Simulation summary

Calculations on the recoil ejection of AlF from the surface of fluorinated α-Al₂O₃(11̄02) (8.2 terminal + 8.2 bridging F nm⁻²) (outward normal recoil of the entire AlF group, E = 15.79 eV (3 Al-O + 2 Al-F bonds to the substrate, Al depth 1.57 Å from the topmost atom), 1.22 nm² lateral cell, 0 K, 1 trajectory) with r2SCAN molecular dynamics yield a kinetic energy of the AlF along the normal (at 6.67 fs) of 14.72 eV, a kinetic energy of the AlF along the normal (at 13.58 fs) of 12.59 eV, a kinetic energy of the AlF along the normal (at 21.04 fs) of 10.29 eV, a kinetic energy of the AlF along the normal (at 28.03 fs) of 8.50 eV, a kinetic energy of the AlF along the normal (at 37.32 fs) of 6.64 eV and a kinetic energy of the AlF along the normal (at 47.78 fs) of 5.35 eV.